Computed values

Q: What does r²SCAN+rVV10 give for the reaction Cl(g) + H* → HCl(g) (abstraction by a radical) at a surface Ge atom on H-terminated Ge(110) (1.36 nm² surface cell) (remark: this method missed its lab check on barriers; no saddle was found)?
A: The activation barrier (from the start of the path) is 0.00 eV and the overall barrier (largest rise from any state to a later one, desorption included) is 0.22 eV.

Q: What does HSE06 on r²SCAN geometries give for an O atom (bonded to 4 In; 2.86 Å from the defect) at interstitial H (charge +1; as a hydroxyl; nearest metals In at 2.3 Å, In at 2.6 Å, In at 2.7 Å, In at 2.9 Å and In at 3.3 Å) in amorphous indium gallium zinc oxide with an atomic ratio of In:Ga:Zn = 3:1:1 (remark: such values missed their lab check; a learned potential made the glass; includes a lasting rearrangement of the glass; the sign means little, as η is near 1)?
A: The quadrupole coupling C_Q of ¹⁷O is 2.26 MHz.

Q: What does HSE06 ΔSCF on r²SCAN geometries give for an O atom (neighbours Zn at 1.94 Å (which has 3 O), Zn at 2.01 Å (4 O), Zn at 2.02 Å (4 O), Zn at 2.15 Å (4 O); 1.52 Å from the defect) at an O vacancy (charge +2; the missing O was bonded to 4 Zn; nearest metals Zn at 1.8 Å, Zn at 1.9 Å, Zn at 2.0 Å, Zn at 2.1 Å and Zn at 3.0 Å) in amorphous In-Zn mixed oxide with a molar In-to-Zn ratio of 1:3 (remark: not checked against measurements; a learned potential made the glass; without the cell's charged background, about 0.2 eV higher per unit of positive charge)?
A: The core-level O 1s binding-energy shift (relative to its element's mean in the defect-free film) is 0.60 eV.

Task: estimate the HSE06 + one-dimensional multiphonon theory result for Sn on Ga's site next to Zn on Ga's site in InGaZnO4 (space group P2/m) (with its cations ordered, net spin 1 μB at charge +1 and 0 μB at charge 0) (remark: from an extrapolated curve; such values missed their lab check badly, and real capture can be far faster).
Answer: direct multiphonon capture cross-section at 300 K (hole capture at charge 0) 2.1e-15 cm², direct multiphonon capture cross-section at 150 K (hole capture at charge 0) 7.2e-16 cm², direct multiphonon capture cross-section at 450 K (hole capture at charge 0) 3.6e-15 cm², direct multiphonon capture coefficient at 300 K (hole capture at charge 0) 1.7e-08 cm³/s and activation energy of the capture cross-section near 300 K (hole capture at charge 0) 0.04 eV

Q: What does PW6B95-D3(BJ)//ωB97X-D3(BJ) give for the metathesis reaction Ta(CH$_{3}$)$_{3}$Cl$_{2}$ + GeH$_{4}$ → TaH(CH$_{3}$)$_{2}$Cl$_{2}$ + GeH$_{3}$CH$_{3}$ in the gas phase (remark: not checked against measurements)?
A: The reaction enthalpy at 298 K is 10.0 kJ/mol.

Q: What does r²SCAN ΔSCF on r²SCAN+rVV10 geometries give for an Al atom (in AlCl2; bonded to 2 Cl, and to F and O of the surface) of reacted AlCl3 (split into AlCl2 (on F and O) and Cl (on Zn)) on fluorinated w-ZnO(10-10), 11.9 F nm⁻² (adsorbate coverage of 0.75 per nm²) (remark: not checked against measurements; the surface is metastable, as it has a lower form; other products may be lower)?
A: The core-level Al 2p3/2 binding-energy shift (relative to Al bonded to 3 Cl in gaseous AlCl3) is -1.38 eV, the initial-state part of the Al 2p3/2 shift (relative to Al bonded to 3 Cl in gaseous AlCl3) is -0.30 eV and the final-state (screening) part of the Al 2p3/2 shift (relative to Al bonded to 3 Cl in gaseous AlCl3) is -1.08 eV.

Task: estimate the HSE result for a pair made of P on the N site and As on the N site in hexagonal GaN (charge +1, spin 1/2, about C1 symmetry, nucleus: Ga with 3 N at 1.92 to 1.93 Å and 1 As at 2.29 Å, 2.29 Å from the atom with the most spin, the lower in isotropic coupling's size of 2 such).
Answer: quadrupole coupling eQVzz/h of ⁶⁹Ga 19.5 MHz, field-gradient asymmetry η 0.08, net spin on the atom (in its Voronoi cell) 0.000 electrons, net s spin on the atom (in its PAW sphere) -0.002 electrons, net p spin on the atom (in its PAW sphere) -0.004 electrons and net d spin on the atom (in its PAW sphere) 0.002 electrons

Task: estimate the r²SCAN result for a pair made of the In vacancy and Ti on the In site in bixbyite In$_{2}$O$_{3}$ (space group Ia-3) (on In bonded to 6 O at 2.18 Å on average and In bonded to 6 O at 2.19 Å on average, magnetization 2 μB per cell at charge +2 and 1 μB per cell at charge +1) (remark: the same atoms are lower as another defect; one charge would lose its carrier to a band; from an extrapolated curve; such barriers missed their lab check, and real ones can be far lower).
Answer: classical capture barrier from the configuration-coordinate curves (electron capture at charge +2) 0.33 eV and Marcus capture barrier (electron capture at charge +2) 0.60 eV